{"compound": "zirconium titanium sulfide ZrTiS₄", "space_group": "P2/m", "system": "atomically thin sheet, 2 layers thick", "method": "rev-vdW-DF2", "VBM depth below vacuum [eV]": 6.2}